Computed values

According to PBEsol on HSE06 geometries, interstitial Mn in diamond cubic Si [Fd-3m] (charge 0, spin 3/2, about C3v symmetry, nucleus: Si with 4 Si at 2.35 to 2.36 Å, 5.94 Å from the atom with the most spin, mean of 3 alike) has a local spin population from Voronoi analysis of 0.004 electrons.

At the r2SCAN on HSE06 geometries level, N on C's site next to a vacancy of Si in 3C-SiC [F-43m] (3C polytype, charge 0, spin 3/2, about C3v symmetry, nucleus: C with 4 Si at 1.88 to 1.90 Å, 2.91 Å from the atom with the most spin, mean of 6 alike) (remark: a state with opposed spins is lower; not HSE06's ground state) shows a local spin population from Voronoi analysis of 0.043 electrons.

According to r2SCAN on HSE06 geometries, the La_Hf-V_O associate in monoclinic hafnium oxide [P21/c] (charge 0, spin 1/2, on the O site with 3 Hf at a mean 2.08 Å, about C1 symmetry, nucleus: Hf with 6 O at 2.06 to 2.17 Å, with the most spin) has a local spin population from Voronoi analysis of 0.235 electrons.

According to DD-PBE0 on HSE06 geometries, Mg on Si's site next to a vacancy of N in beta-Si3N4 [P63/m] (charge 0, spin 1/2, on the N site with 3 Si at a mean 1.73 Å, about Cs symmetry, nucleus: Si with 4 N at 1.72 to 1.76 Å, 4.75 Å from the atom with the most spin, mean of 2 alike) (remark: this charge is never the stable one) has a local spin population from Voronoi analysis of 0.003 electrons.